crystal, symmetry, theory, surface formation energy [J m⁻²]
(11-20) Ti8GaLa7Sb8O48 surface, "P312, #149", DFT (PBEsol), 1.53